Calculated properties

We ran HSE06 on r2SCAN geometries on an In atom (bonded to 5 O; 3.69 Å from the defect) at an O vacancy (charge +2; the missing O was bonded to 1 In and 2 Zn; nearest metals In at 2.4 Å, Zn at 2.4 Å, Zn at 2.7 Å, In at 3.6 Å and In at 3.7 Å) in amorphous In-Zn oxide (In:Zn = 5:1) (remark: such values missed their lab check, which had only other elements; a learned potential made the glass) and found that its quadrupole coupling C_Q of ¹¹⁵In is 189 MHz.
We ran PBE0-D3(BJ) on the gas-phase reaction AlH2(nPr) → AlH + C3H8 and found that its magnitude of the transition state's imaginary frequency is 979 cm-1, its Al-H distance in the transition state (breaking bond) is 1.600 Å, its Al-C distance in the transition state (breaking bond) is 2.323 Å and its C-H distance in the transition state (forming bond) is 1.787 Å.
When S at a vacancy trap on the Ti sublattice of titanium(III) nitride in Fm3̄m, No. 225 is calculated with r²SCAN (remark: not checked against measurements; the small cell strains the interstitial, raising its energy), the log10 of the vacancies per host atom needed to trap half of the S (100 °C) is -29.3, the log10 of the vacancies per host atom needed to trap half of the S (400 °C) is -16.6 and the log10 of the vacancies per host atom needed to trap half of the S (800 °C) is -10.7.
When bond scission in Mo(NH)(OH)Cl₂* to give Mo(NH)Cl₂* and OH* on a β-Mo₂N(001) slab terminated by Mo and N atoms is calculated with optB88-vdW//rev-vdW-DF2 (remark: this method puts whole depositions too far uphill; the program warned about an electronic state), the reaction energy (each species adsorbed separately) is 0.80 eV.